La2PI2 (P-3m1) | r2SCAN+rVV10 | density of states at the Fermi energy including spin-orbit interaction: 0.35 per eV per atom
ZrPdSb (Pnma) | r2SCAN | density of states at the Fermi energy including spin-orbit interaction: 0.41 per eV per atom
Hf2NiCu3 (P4mm) | r2SCAN | density of states at the Fermi energy including spin-orbit interaction: 0.32 per eV per atom | atomisation energy per atom including spin-orbit effects: 4.96 eV atom⁻¹
Rb2Cu2PuTe4 (C2/m) | r2SCAN+rVV10 | density of states at the Fermi energy including spin-orbit interaction: 0.48 per eV per atom